a test of r²SCAN+U's magnetic order (no splitting calculated) run on trigonal SrMn2F6 (P-31m) (remark: not an altermagnet) finished: HSE06 mean altermagnetic band splitting = 0.000 eV